| formula | case | method | remark | length of the Ta–H bond [Å] | smallest bonded Ta–Ta distance [Å] | maximum bond distance r_max(Ta–Ta) [Å] | substrate–adsorbate bond distance d(Ta–C) [Å] | substrate–adsorbate bond distance d(Ta–Si) [Å] |
|---|---|---|---|---|---|---|---|---|
| bare Ta(110) | surface Ta atom (bonded to H and 10 Ta, and to C and Si of the adsorbate; 0.2 Å above the adsorbate-free surface's top heavy atom) beside the adsorbed product of the step SiHMe3 → SiMe3* + H*, coverage 0.81 per nm² | r2SCAN+rVV10 | the product may have lower forms | 2.17 | 2.81 | 3.35 | 2.66 | 2.78 |